DFT results

Crystal  Symmetry  Case  Functional  Result
Sn2S2SeTe  P3m1, no. 156  -  rVV10  density of states within about 0.2 eV of the Fermi level 0.317 states/eV per atom; shear modulus (Hill average) 12.69 GPa; Young's modulus (Hill average) 33.67 GPa; elastic constant C11 73.32 GPa; elastic constant C12 32.78 GPa; elastic constant C13 19.69 GPa
V2ZnO6  C2, no. 5  (100) biaxial strain, ε∥ = +1.5%, ε⊥ = 0  PBEsol+DMFT  largest lasting moment of a d shell in the paramagnet 0.045 μB; largest instantaneous moment of a d shell 1.468 μB